Simulation summary

| Compound | Case | Functional | Remark | Mean segregation energy per solute atom from the most favorable site in bulk Ru, negative if bound [eV] |
|---|---|---|---|---|
| hcp-Ru asymmetric 77° (9 -5 -4 -3)/(-3 8 -5 -7) grain boundary with O impurities | lowest-lying configuration found, 8.69 solute atoms nm⁻² | DFT-r2SCAN | not checked against measurements; the solute changed the boundary's structure; a lower structure may exist | -2.40 |